Simulation summary

Ti2NbV (space group Imm2), (102) surface / r²SCAN / surface energy: 2.03 J/m2
sodium calcium phosphide (NaCaP) (space group P4/nmm), (110) face / r²SCAN (remark: may be polar) / surface energy: 0.87 J/m2
Mn2WN3 (space group Cm), (001) surface / r²SCAN / surface energy: 0.99 J/m2
radium barium tungsten oxide (Ra₂BaWO₆) (space group Fm-3m), (111) face / r²SCAN (remark: perhaps lowered by a distortion) / surface energy: 0.71 J/m2
tetragonal Mn₂B (211) surface (space group I4/mcm) / r²SCAN / surface energy: 2.56 J/m2
BaSn2As2 (space group P63/mmc), (0001) surface / r2SCAN+rVV10 / surface energy: 0.36 J/m2
Ti2WB2C2 (space group P-6m2), (10-12) surface / r²SCAN / surface energy: 2.56 J/m2
Th₄NiC₂N₂ (001) surface (space group I4/mmm), NM calculation / r²SCAN / surface energy: 0.86 J/m2
TlSbSeS (110) surface (space group P2₁/m) / r2SCAN+rVV10 / surface energy: 0.30 J/m2
TiBe (space group Pm-3m), (211) surface / r²SCAN / surface energy: 2.75 J/m2
TlH3Br4 (space group R-3c), (0001) surface / r2SCAN+rVV10 / surface energy: 0.16 J/m2
zirconium oxide (Zr₃O) (space group R-3m), (11-23) face / GGA-PBEsol / surface energy: 1.85 J/m2